Formula	Symmetry	Theory	Remark	Sc₃Ga₂N₅–Sc₃Y₂N₅ mixing energy (I4/mmm endmembers as reference) [meV/atom]
GaY₃Sc₆N₁₀	Amm2	PET-MAD-S 1.6 (machine-learned potential)	doubtful: the cell and its end members may not have kept one structure	27.4